{"formula": "a-InGaZnO4 model prepared by cooling at 270 K/ps", "case": "O atom (bonded to 1 In and 2 Ga; 2.87 Å from the defect) at interstitial H (charge -1; as H on metal; nearest metals Ga at 1.6 Å, Ga at 2.3 Å, In at 2.5 Å, Ga at 3.0 Å and Ga at 3.2 Å)", "xc": "LAK on r²SCAN geometries", "remark": "such values missed their lab check; a learned potential made the glass; usually not the lowest form at this charge", "¹⁷O quadrupolar coupling constant C_Q [MHz]": 5.40}